Calculations on SiH2 adsorbed on bare C54-TiSi2(001) (coverage 0.64 per nm², intact) with r2SCAN+rVV10 (remark: not checked against measurements; the thin slab distorts; the surface is metastable, as it has a lower form) yield an energy of adsorption, negative when adsorption is favorable of -3.81 eV. With RPBE-D3//r2SCAN+rVV10, we obtain for clean GaAs(110) with adsorbed CF₂ (intact molecule, surface coverage 0.74 nm^-2) (remark: the same calculation in r2SCAN+rVV10 missed its lab check; a bond of the surface opens) an energy of adsorption, negative when adsorption is favorable of -0.96 eV. Calculations on an additional CH₃ on Ru(0001) already covered with 6.9 CH₃/nm² (cell cross-section 1.02 nm^2) with optB88-vdW//rev-vdW-DF2 (remark: the same calculation in rev-vdW-DF2 missed its lab check on clean surfaces) yield an Ead (negative = bound) of -2.04 eV and an adsorption energy penalty vs. the clean surface (positive = weaker binding) of 0.29 eV. Calculations on SiH2(NHtBu)2 adsorbed on hydroxylated monoclinic HfO2(-111), with 2.3 terminal OH and 2.3 bridging OH per nm² (intact molecule, surface coverage 0.76 nm^-2) with HSE06-D3//r2SCAN+rVV10 (remark: not checked against measurements) yield an energy of adsorption, negative when adsorption is favorable of -1.97 eV. With RPBE-D3//r2SCAN+rVV10, we obtain for EtOH adsorbed on bare anatase TiO2(101) (coverage 0.86 per nm², intact) an energy of adsorption, negative when adsorption is favorable of -1.02 eV. With rev-vdW-DF2, we obtain for AlMe2(OiPr) adsorbed on bare CoSi2(111), ending in a Si-Co-Si trilayer (intact molecule, surface coverage 0.91 nm^-2) (remark: not checked against measurements; counts from the monomer, though the vapour can be largely dimers; at best metastable, as a reacted form is lower in r2SCAN+rVV10) an energy of adsorption, negative when adsorption is favorable of -2.09 eV. With ωB97M-V//r2SCAN+rVV10, we obtain for butanal adsorbed on α-cristobalite SiO2(101) with 4.9 single silanols per nm² (coverage 0.61 per nm², intact) (remark: the same calculation in r2SCAN+rVV10 missed its lab check; at best metastable, as a reacted form is lower in r2SCAN+rVV10) an energy of adsorption, negative when adsorption is favorable of -0.86 eV. With r2SCAN+rVV10, we obtain for clean NiAl(110) with adsorbed AsH₃ (intact molecule, surface coverage 1.08 nm^-2) (remark: this method missed its lab check; at best metastable, as a reacted form is lower in r2SCAN+rVV10) an energy of adsorption, negative when adsorption is favorable of -0.75 eV. Calculations on AlMe2Cl adsorbed on bare Si(111), with adatoms and rest atoms (2×2) (intact molecule, surface coverage 0.65 nm^-2) with rev-vdW-DF2//r2SCAN+rVV10 (remark: the same calculation in r2SCAN+rVV10 missed its lab check; partly dissociated, with a bond stretched by over 18%; counts from the monomer, though the vapour can be largely dimers; at best metastable, as a reacted form is lower in r2SCAN+rVV10) yield an energy of adsorption, negative when adsorption is favorable of -1.41 eV. With ωB97M-V//r2SCAN+rVV10, we obtain for Hf(OMe)4 adsorbed on 4H-SiC(0001), with one OH on each top Si atom (intact molecule, surface coverage 1.02 nm^-2) (remark: not checked against measurements; an idealized termination; counts from the monomer, though the vapour can be largely dimers) an energy of adsorption, negative when adsorption is favorable of -1.78 eV. Calculations on MoO₂Cl₂_ads on molybdenum (111) with r2SCAN+rVV10//rev-vdW-DF2 (remark: the same calculation in rev-vdW-DF2 missed its lab check; some starts fell apart, so it may be short-lived) yield an Ead (negative = bound) of -6.83 eV and a reaction energy to form it from solid molybdenum and gaseous HCl, H₂O and H₂ of -7.15 eV. Calculations on Ta(NMe2)5 adsorbed on a free monolayer of WSe2 (intact molecule, surface coverage 0.66 nm^-2) with rev-vdW-DF2//r2SCAN+rVV10 (remark: not checked against measurements) yield an energy of adsorption, negative when adsorption is favorable of -0.71 eV.